Cu diffusion along the coincidence interface of Rh(111) with Ti-terminated TiN(111), matched at 16:13 surface cells, rotated by 13.9°, TiN strained by -0.4% and -0.4% | r2SCAN (remark: this method missed its lab check; an idealized interface; metastable, as the host can rebuild around the defect) | Cu_Rh–V_Rh pair migration barrier along [1̄01]: 1.86 eV | Cu_Rh–V_Rh pair migration barrier along [12̄1]: 1.86 eV
bare (100)-oriented ZrN surface, ordered monolayer of the carboxylic acid C5H10O2 (R-COOH → RCOO* + ½ H2, R = butyl) | optB88-vdW on rev-vdW-DF2 geometries (remark: this kind of calculation missed its lab check) | optimal packing density among 3.18, 3.82 and 4.77 (lowest energy per molecule): 3.18 molecules/nm²
H₂O₂/F⁻ oxidation of the Ge-H bond in the SiGe cluster model GeH₂(SiH₃)-H, in water, 3 extra explicit H2O, preassociated etchant at 1 mol/L, concerted oxidation | r2SCAN-D4/SMD//B3LYP-D4 (remark: this method missed its lab check; B3LYP-D4 and ωB97M-V disagree, so the saddle may be misplaced; ωB97M-V's barriers for Ge and SiGe are far above those from measured etch rates) | effective activation Gibbs energy at 25 °C (maximum rise above the lowest preceding minimum, reactants included): 93.9 kJ/mol | log10 of the Eyring rate constant per bond (s⁻¹) at 25 °C and 1 M preassociated etchant: -3.6
MgO in Fm-3m, Sc on Mg's site next to Ti on Mg's site, charge +1, spin 1, about C2v symmetry, nucleus: O with 4 Mg at 2.07 to 2.16 Å, 1 Sc at 2.11 Å and 1 Ti at 2.15 Å, 2.15 Å from the atom with the most spin, mean of 2 alike | PBEsol on HSE06 geometries | ¹⁷O isotropic hyperfine coupling constant: 2.67 MHz | anisotropic ¹⁷O hyperfine coupling constant b (A∥ = a + 2b): 1.74 MHz | ¹⁷O quadrupole coupling constant: 0.89 MHz | site spin magnetisation (Voronoi-cell integration): 0.062 electrons
a-InZnO (In:Zn = 1:2), In atom (bonded to 5 O; 3.69 Å from the defect) at interstitial H (charge -1; as a hydroxyl; nearest metals In at 2.5 Å, In at 2.6 Å, In at 2.8 Å, In at 2.9 Å and In at 3.3 Å) | HSE06 on r2SCAN geometries (remark: such values missed their lab check, which had only other elements; a learned potential made the glass; metals trap two of the electrons, and in HSE06 such forms are almost never as stable as charge +1; includes a lasting rearrangement of the glass) | nuclear quadrupole interaction constant C_Q(¹¹⁵In): -174 MHz
reactant complex of the gas-phase reaction MoH2Cp2 + Si(CH3)(OSiH3)3 → MoH2(CH3)Cp + Si(OSiH3)3(cyclo[CHCHCHCHCH]), singlet; second reactant: a molecular model of a methyl; surface modeled: a low-k organosilicate | ωB97M-V//ωB97X-D3(BJ) (remark: not checked against measurements) | enthalpy relative to the separated reactants at 298 K: -29.5 kJ/mol
free-standing 1T-SnS2 monolayer with Re at the Sn site | HSE06 | q at E_F = E_VBM + E_g/2: 0.00 e | most positive thermodynamically stable charge: 1 e | lower limit of the stable charge-state range: -1 e
elementary step Ir(cyclo[CH₂CHCHCHCHCH])(MeCp)(ads) → Ir(MeCp)(ads) + cyclo[CH₂CHCHCHCHCH](ads) on Ir(111) | harmonic transition-state theory on optB88-vdW//rev-vdW-DF2 (remark: the same calculation in rev-vdW-DF2 missed its lab check on barriers; an adsorbate's ring lies on the surface, and has nearly left its metal; the barrier may be far too high, as the path may not begin at the reactant's lowest pose) | log10 of the forward rate coefficient in s⁻¹ at 200 °C: 6.8 | log10 of the forward rate coefficient in s⁻¹ at 300 °C: 8.0 | log10 of the forward rate coefficient in s⁻¹ at 400 °C: 8.9
gold interstitial in amorphous InGaZnO₄, charge q = +2, E_F − E_VBM = E_g/2, mean of the per-cell minimum-energy sites | DD-PBE0 on r2SCAN geometries (remark: not checked against measurements; a learned potential made the glass; charge or spin leaves the guest in some cells; an electronic state is unsure) | dissolution energy with respect to a free Au atom: -1.88 eV
a single Rh adatom at a B step (with a triangular microfacet) of Pt(111) | PBEsol (remark: functionals disagree on its spin) | d(Pt)_min at the bottom of the step: 2.53 Å | Bader net atomic charge at the bottom of the step: 0.19 e | absolute Hirshfeld spin moment at the foot of the step: 0.00 μB
defect complex of N_O and H near the interface of amorphous HfO₂ on amorphous InGaZn₄O₇, depth in a-InGaZn₄O₇ = 2.7 Å, relative to interface 1 | r2SCAN (remark: one site in one model; a metastable level in HSE06; the glass itself may hold the carrier; the passivant doesn't stay bonded at the defect; includes a wider rearrangement of the stack; an unsure charge correction; its depth differs with its charge; the same calculation in HSE06 missed its lab check) | +5/+4 trap level above the valence band edge of amorphous InGaZn₄O₇: 1.29 eV
amorphous indium gallium zinc oxide with an atomic ratio of In:Ga:Zn = 2:1:1, O atom (bonded to 4 In; 3.83 Å from the defect) at interstitial H (charge -1; as a hydroxyl; nearest metals Zn at 2.6 Å, Ga at 2.7 Å, In at 2.7 Å, In at 2.7 Å and Zn at 3.1 Å) | r2SCAN (remark: not checked against measurements; a learned potential made the glass; it may ionize in a larger cell; metals trap two of the electrons, and in HSE06 such forms are almost never as stable as charge +1; without the cell's charged background, about 0.2 eV higher per unit of positive charge; with the core hole its sign may differ) | initial-state O 1s core-level binding energy shift relative to the O average in the defect-free film: 0.34 eV | defect-induced initial-state shift in the O 1s binding energy of the same atom: 0.13 eV